Simulation summary

ZrNbCu (P4/nmm) by r²SCAN -> minimum Cu–Cu interatomic distance 2.67 Å, closest Zr–Cu contact distance 2.74 Å, minimum Nb–Nb interatomic distance 2.80 Å
IrRuInBa<sub>3</sub>O<sub>9</sub> (#186) by r²SCAN -> closest Ru–O contact distance 1.94 Å, closest Ir–O contact distance 1.99 Å, closest In–O contact distance 2.12 Å, closest Ba–O contact distance 2.91 Å
Cu2Si2As3P (C2) by r²SCAN -> closest Cu–P contact distance 2.24 Å, closest Si–P contact distance 2.26 Å, closest Cu–As contact distance 2.36 Å
BaSCl (#71) by r²SCAN+rVV10 -> minimum S–S interatomic distance 2.13 Å, closest Ba–Cl contact distance 3.12 Å